DFT results

formula, space group, case, method, remark, result
ZnSiP2, Pna21, +1.5% uniaxial strain along [100], MS2, -, median photon energy hν for optical transitions 4.888 eV
intermetallic NiPtBi3, "P21/m, monoclinic", pressurized to 6 GPa, r²SCAN+rVV10, -, atomic volume 21.5 Å³/atom
mercury zinc selenide HgZn6Se7, "R3m, rhombohedral", -, mTASK, -, reciprocal of the direction-averaged inverse hole effective mass 0.464 m0
AlAsSSe3, "P1, triclinic", in the unit cell of AlPSSe3, HSE06, -, calculated lowest direct bandgap 2.082 eV
Mg3CdO4, R-3m, -, r2SCAN, -, mass per unit volume 5.066 g/cm3; mean nearest-neighbor separation 2.141 Å; a 3.049 Å; lattice constant c 60.90 Å; average of the 6 shortest interatomic distances from the Cd site 2.328 Å
intermetallic Sc2MnNi3, "Cmmm, orthorhombic", uniaxial strain ε = -0.8% along [001], PBEsol, -, density of states N(E) averaged over approximately E_F ± 0.2 eV 0.701 states/eV per atom; spin polarization P close to the Fermi level -21.47 %; maximum local spin moment 3.325 Bohr magnetons; E_strain 0.284 meV/atom; stress along the uniaxial loading direction (positive for tension) -0.598 GPa
Pb7Se6Te, "C2/m, monoclinic", -, PBEsol, -, atomic volume 29.1 Å³/atom
sodium barium lanthanum bromide NaBaLaBr6, "P3, trigonal", -, PBEsol, -, atomic volume 29.6 Å³/atom
Cd2Ge3O8, "C2/m, monoclinic", -, PBEsol, -, modulus of rigidity (Hill average) 51.80 GPa; isotropic Young's modulus in the Voigt–Reuss–Hill (VRH) scheme 139.8 GPa; Poisson's ratio (Voigt–Reuss–Hill average) 0.349; longitudinal wave speed c_L in a polycrystal 5.930 km s⁻¹; transverse wave speed c_T in a polycrystalline solid 2.854 km s⁻¹
intermetallic RuPtAgAl, "F-43m, cubic", -, MACE-MPA-0 (machine-learned potential), -, softest optical mode frequency at q = 0 (negative if unstable) 93.62 1/cm
intermetallic RhCo3, "P-6m2, hexagonal", "+1% [0001] uniaxial strain, lateral dimensions fixed", PBEsol, -, density of states N(E) averaged over approximately E_F ± 0.2 eV 1.100 states/eV per atom; mean carrier speed at the Fermi energy 2.975 10⁵ m/s; spin polarization P close to the Fermi level -27.62 %; maximum local spin moment 1.741 Bohr magnetons; E_strain 1.382 meV/atom; stress along the uniaxial loading direction (positive for tension) 4.236 GPa
intermetallic FePtCuNi2, "Pm, monoclinic", "Pm ordered phase, 43% dissimilar pairs", EAM (force field), -, energy difference ΔE with respect to the Pm arrangement having 47% dissimilar-atom pairs 2.338 meV/atom
intermetallic Hf3Ga2, "P4/mbm, tetragonal", "+3% (001) biaxial strain, out-of-plane dimension fixed", optB88-vdW, -, calculated E_gap 0.00 eV
YSeF, "C2/m, monoclinic", -, SevenNet-0+D3(BJ) (machine-learned potential), without LO-TO splitting, maximum zone-center phonon frequency (no LO-TO splitting) 305 1/cm
NbV2Si6, C222, -, revTPSS, doubtful: it includes the strain energy of another functional's geometry, heat of formation -0.64 eV/atom
AlB4N5, "I-4, tetragonal", uniaxial strain ε = -1.5% along [001], PBEsol, -, atomic volume 6.6 Å³/atom